Simulation summary

At the DD-RSH-CAM level, Sn_{Ce} in fluorite CeO2 (remark: this charge state isn't settled) shows a distance between Sn and its nearest neighbor O in the 0 charge state of 2.01 Å and an off-center distance of the Sn dopant, charge state 0 of 0.00 Å.
According to HSE, Sn_{Hf} in hafnon (HfSiO4) (remark: this charge state isn't settled) has a distance between Sn and its nearest neighbor O in the +2 charge state of 2.01 Å, an off-center distance of the Sn dopant, charge state +2 of 0.28 Å, a distance between Sn and its nearest neighbor O in the 0 charge state of 2.09 Å, an off-center distance of the Sn dopant, charge state 0 of 0.00 Å, a distance between Sn and its nearest neighbor O in the -2 charge state of 2.29 Å and an off-center distance of the Sn dopant, charge state -2 of 0.00 Å.
At the HSE level, Sn on Ti's site in Pb2ZrTiO6 (R3m) shows a distance between Sn and its nearest neighbor O in the 0 charge state of 2.02 Å and an off-center distance of the Sn dopant, charge state 0 of 0.09 Å.
According to r²SCAN, Sn on Y's site in cubic Y2O3 (Ia-3) (on the 8a site with 6 O neighbours at a mean 2.28 Å) has a distance between Sn and its nearest neighbor O in the +1 charge state of 2.12 Å, an off-center distance of the Sn dopant, charge state +1 of 0.00 Å, a distance between Sn and its nearest neighbor O in the -2 charge state of 2.40 Å and an off-center distance of the Sn dopant, charge state -2 of 0.48 Å.
According to r²SCAN, Sn_{Hf} in ferroelectric orthorhombic HfO2 has a distance between Sn and its nearest neighbor O in the -2 charge state of 2.18 Å and an off-center distance of the Sn dopant, charge state -2 of 0.14 Å.
At the HSE level, Sn_{Zn} in ZnInGaO4 (R3m) shows a distance between Sn and its nearest neighbor O in the +2 charge state of 1.97 Å and an off-center distance of the Sn dopant, charge state +2 of 0.08 Å.
At the r²SCAN level, Sn_{Si} in alpha-quartz SiO2 (P3221) shows a distance between Sn and its nearest neighbor O in the +1 charge state of 1.88 Å, an off-center distance of the Sn dopant, charge state +1 of 0.45 Å, a distance between Sn and its nearest neighbor O in the 0 charge state of 1.91 Å, an off-center distance of the Sn dopant, charge state 0 of 0.11 Å, a distance between Sn and its nearest neighbor O in the -1 charge state of 2.00 Å and an off-center distance of the Sn dopant, charge state -1 of 0.39 Å.
According to r²SCAN, Sn_{Bi} in Aurivillius-phase SrBi2Ta2O9 (Cmc21) has a distance between Sn and its nearest neighbor O in the +1 charge state of 2.04 Å and an off-center distance of the Sn dopant, charge state +1 of 0.32 Å.
At the HSE level, Sn_{In} in cubic In2O3 (site 8a, first coordination shell 6 × O, average site–O distance 2.18 Å) shows a distance between Sn and its nearest neighbor O in the +1 charge state of 2.09 Å and an off-center distance of the Sn dopant, charge state +1 of 0.00 Å.
At the r²SCAN level, Sn_{Zr} in monoclinic ZrO2 shows a distance between Sn and its nearest neighbor O in the -2 charge state of 2.15 Å and an off-center distance of the Sn dopant, charge state -2 of 0.12 Å.
According to r²SCAN, Sn on Nb's site in B-Nb2O5 (C2/c) has a distance between Sn and its nearest neighbor O in the +1 charge state of 1.95 Å, an off-center distance of the Sn dopant, charge state +1 of 0.19 Å, a distance between Sn and its nearest neighbor O in the 0 charge state of 2.00 Å, an off-center distance of the Sn dopant, charge state 0 of 0.16 Å, a distance between Sn and its nearest neighbor O in the -1 charge state of 1.98 Å and an off-center distance of the Sn dopant, charge state -1 of 0.12 Å.
According to r²SCAN, Sn_{Cu} in cuprite (Cu2O) has a distance between Sn and its nearest neighbor O in the +1 charge state of 2.23 Å, an off-center distance of the Sn dopant, charge state +1 of 0.05 Å, a distance between Sn and its nearest neighbor O in the 0 charge state of 2.28 Å, an off-center distance of the Sn dopant, charge state 0 of 0.00 Å, a distance between Sn and its nearest neighbor O in the -1 charge state of 2.31 Å and an off-center distance of the Sn dopant, charge state -1 of 0.02 Å.
According to HSE, Sn_{Ti} in macedonite (PbTiO3) has a distance between Sn and its nearest neighbor O in the 0 charge state of 1.96 Å and an off-center distance of the Sn dopant, charge state 0 of 0.04 Å.
According to DD-RSH-CAM, Sn_{Mg} in MgO (Fm-3m) has a distance between Sn and its nearest neighbor O in the +2 charge state of 2.04 Å, an off-center distance of the Sn dopant, charge state +2 of 0.01 Å, a distance between Sn and its nearest neighbor O in the 0 charge state of 2.29 Å and an off-center distance of the Sn dopant, charge state 0 of 0.00 Å.